Computed values

InAl2AsBi2 (space group Cm, monoclinic) | SevenNet-0 (machine-learned potential) | E_form: -0.1 eV per atom
InAlO3 (indium aluminum oxide) (space group P6_3/mmc, hexagonal), neutral indium on the aluminum site, 30-atom supercell, referenced to the pure elements | PBE+D3(BJ) (remark: doubtful: it includes the strain energy of another functional's geometry) | defect formation enthalpy ΔH_f: 4.2 eV
LuBiV2O8 (lutetium bismuth vanadium oxide) (space group I-4, tetragonal) | DFT (PBE) | hole conductivity effective mass (directional harmonic mean): 1.466 mₑ
jadeite (AlNaSi2O6) (space group C2/c, monoclinic) | DFT (PBEsol) | computed max. energy gap near E_F: 5.282 eV | computed energy of the lowest unoccupied state relative to the highest occupied state: 5.282 eV
Co2GeSi (space group P2_1, monoclinic), (001) slab, 13.6 Å slab | DFT (PBE) | work function: 4.5 eV
CrCsAsPTe7 (space group P1, triclinic) | SCAN (remark: doubtful: it includes the strain energy of another functional's geometry) | E_form: -0.2 eV per atom
Si6SnC5 (space group P31m) | DFT (r2SCAN) | volumetric mass density: 3.793 g/cm^3 | mean nearest-neighbour (NN) spacing: 1.845 Å | a: 5.638 Å | c: 5.522 Å | mean Sn–neighbor distance (4 nearest neighbors): 2.394 Å | mean C–neighbor distance (4 nearest neighbors): 1.889 Å
Nb3Au (space group Pm-3n) | DFT (PBEsol) | E_form: -0.1 eV per atom
NbMoS4 (niobium molybdenum sulfide) (space group P-6m2, hexagonal), chlorine-on-sulfur substitution (next to 3 Nb), 1/16 substitution | DFT (PBE) (remark: doubtful: it includes the strain energy of another functional's geometry) | substitution energy E_sub: -0.8 eV
Ge4Se3Te, sheet | WC (remark: doubtful) | E_vac − E_CBM: 3.5 eV
MnP-type NiSi, (100) slab, 5.2 Å slab | DFT (r2SCAN) | surface energy per unit area: 2.3 J m⁻²
Ti-Nb-Ru compound Ti5NbRu6 (space group I4/mmm, tetragonal), neutral titanium vacancy (site 1 of 3), supercell size: 24 atoms | DFT (PBEsol) (remark: doubtful) | DOS near E_F (about ±0.4 eV): 0.373 states/eV per atom